Computed values

silicon (Si) (Fd$\bar{3}$m), substitutional N on the Si site at the interstitial-type Frank partial dislocation, Burgers vector 1/3⟨111⟩, line along ⟨110⟩, fault plane (111), core structure: 5/7 ring, with every atom fourfold, one defect per 15.4 Å of line / DFT-r2SCAN (remark: this method missed its lab check) / defect–dislocation interaction energy, attraction counted as positive, Fermi energy 0.16 eV above the valence band edge: 2.43 eV / defect–dislocation interaction energy, attraction counted as positive, Fermi energy 0.42 eV above the valence band edge: 2.43 eV
molybdenum (Mo) (Im$\bar{3}$m), C occupying an interstitial site at a ⟨100⟩ dislocation of edge character, ⟨100⟩(011) slip system, dislocation line along ⟨011⟩, one defect every 8.9 Å along the dislocation / RPBE on PBEsol geometries (remark: the same calculation in r2SCAN missed its lab check in other metals) / E$_b$ to the dislocation, positive if attractive: 2.41 eV
gallium(III) arsenide (GaAs) (F$\bar{4}$3m), iron on the gallium sublattice at the As-core 30° Shockley partial dislocation, Burgers vector 1/6⟨112⟩, line along ⟨110⟩, glide plane (111), core structure: glide set, with its core atoms paired along the line, one defect per 16.0 Å of line / DFT-r2SCAN (remark: this method missed its lab check in Si; includes the potential of a charged line, which depends on the cell) / segregation energy to the dislocation for charge state -1, sign chosen so that positive means attraction: 0.55 eV
gallium(III) nitride (GaN) (P6$_3$mc), Mg interstitial at an a-type TED, Burgers vector 1/3⟨11-20⟩, line along [0001], glide plane (1-100), core structure: 8 ring, one defect per 10.4 Å of line / DFT-r2SCAN (remark: this method missed its lab check in Si; the clean core has a lower form, which was corrected for; the core shifts or is rebuilt, so it depends on the defects' spacing) / defect–dislocation interaction energy at E$_F$ = E$_g$/2 above the VBM, attraction counted as positive, charge 0 at the core and +2 in bulk: 4.27 eV / segregation energy to the dislocation for charge state +2, sign chosen so that positive means attraction: 3.86 eV